Simulation summary

1. aqueous reaction of [Cu(H2O)4]⁺ with C2H8N2 to form [Cu(C2H8N2)(H2O)]⁺ and 3 H2O, ligand, in any protonation state: ethylenediamine: LC-ωPBE-D3(BJ)/SMD//B3LYP-D4 with no outer waters (remark: the same calculation in ωB97M-V/SMD missed its lab check; the method's mean absolute error on like measurements is 8.8 log units) log10 K_assoc at T = 25 °C 14.7